Calculated properties

When AgInGa2C2 in P-3m1 (under 3 GPa) is calculated with r2SCAN meta-GGA, the density of electronic states g(E) within roughly 0.2 eV on either side of the Fermi level is 0.221 states/eV per atom.

When GaInPSb in C2/m is calculated with DFT (PBEsol), the density of electronic states g(E) within roughly 0.2 eV on either side of the Fermi level is 0.384 states/eV per atom and the Fermi-surface average of vF is 10.39 10⁵ m/s.

When nevskite (bismuth monoselenide) is calculated with GFN1-xTB (tight binding), the K0 is 61 GPa.

We ran DFT (PBEsol) on MgCdSn2P4 in I-4 (+3% biaxial (001) strain at constant perpendicular cell length) and found that its hole effective mass (harmonic mean over directions) is 0.143 m_0, its strain energy per atom is 17.61 meV/atom and its mean in-plane normal stress in the tension-positive convention is 3.618 GPa.